Calculated properties

Sc2SnS4 in Pnma by HSE06 -> calculated band gap 2.04 eV